Simulation summary

| formula | system | method | remark | result |
|---|---|---|---|---|
| an O vacancy in amorphous In-Ga oxide (In:Ga = 2:1) | mean over 3 sites with 3 In + 1 Ga around the O site, Fermi level at the conduction band minimum, against ½O2 | HSE06 | a learned potential made the glass; not checked against measurements; some of its traps are shallow in r2SCAN, and may ionise in a larger cell | formation energy at charge 0 3.08 eV |
| SiClN(C(CH3)(NCH3))(CH3) adsorbed on the nickel-terminated (100) surface of δ-phase Ni2Si (indexed with b < a < c) | - | optB88-vdW//rev-vdW-DF2 | the same calculation in rev-vdW-DF2 missed its lab check | E_form relative to CH4, NH3, SiH4, HCl and H2 gases 0.85 eV |